Calculated properties

gas-phase oxidative addition Rh(MeCp) + SiHCl3 → RhH(SiCl3)(MeCp)
functional: PBE0-D3(BJ) on a saddle from the learned potential OrbMol-v2
remark: not checked against measurements; DFT didn't confirm this saddle
electronic energy of the step 2 of 2 transition state on the triplet surface relative to separated reactants: -154.2 kJ mol⁻¹

gas-phase abstraction Pt(CH3)3Cp + Cl → Pt(CH2)(CH3)2Cp + HCl
functional: ωB97M-V on a saddle from the learned potential OrbMol-v2
remark: not checked against measurements; DFT didn't confirm this saddle
ΔEel(TS) vs. isolated reactants for the S = 1/2 path: -30.8 kJ mol⁻¹

vapor-phase conversion of CoCl2 into Co(NH2)2Cl2 via N2H4 oxidative addition
functional: PBE0-D3(BJ) on a saddle from the learned potential OrbMol-v2
remark: not checked against measurements; DFT didn't confirm this saddle
transition-state electronic energy relative to the separated reactants (quartet path, step 2 of 2): 76.5 kJ/mol
transition-state electronic energy relative to the separated reactants (sextet path): 358.1 kJ/mol

bimolecular gas-phase exchange RuOF4 + SiH2Cl2 → RuOClF3 + SiH2ClF
functional: PBE0-D3(BJ) on a saddle from the learned potential OrbMol-v2
remark: not checked against measurements; DFT didn't confirm this saddle
relative electronic energy of the singlet TS for step 1 of 2 (separated reactants taken as zero): 17.7 kJ mol⁻¹

insertion reaction IrH(CO)4 + SiCl2 → Ir(SiHCl2)(CO)4 in the gas phase
functional: PW6B95-D3(BJ) on a saddle from the learned potential OrbMol-v2
remark: not checked against measurements; DFT didn't confirm this saddle
saddle-point electronic energy on the singlet PES relative to the reactant asymptote: 100.7 kJ mol⁻¹

bimolecular gas-phase exchange RuOF4 + GeH4 → RuH(O)F3 + GeH3F
functional: PBE0-D3(BJ) on a saddle from the learned potential OrbMol-v2
remark: not checked against measurements; DFT didn't confirm this saddle
saddle-point electronic energy on the singlet PES relative to the reactant asymptote: 25.5 kJ mol⁻¹

gas-phase reaction MoOF4 + Si(OSiH3)3 → MoF4 + Si(O)(OSiH3)3, second reactant: a molecular model of an E′ centre, which is a threefold Si with an unpaired electron; surface modeled: silica
functional: ωB97M-V on a saddle from the learned potential OrbMol-v2
remark: not checked against measurements; DFT didn't confirm this saddle
transition-state electronic energy relative to the separated reactants (doublet path, step 2 of 2): 66.6 kJ/mol

gas-phase abstraction Co(tmeda)Cl2 + Cl → Co(CH3N(CH3)CH2CHN(CH3)CH3)Cl2 + HCl, tmeda: tetramethylethylenediamine
functional: PBE0-D3(BJ) on a saddle from the learned potential OrbMol-v2
remark: not checked against measurements; DFT didn't confirm this saddle
triplet-path TS energy relative to the isolated reactants (electronic, no ZPE): -20.9 kJ mol⁻¹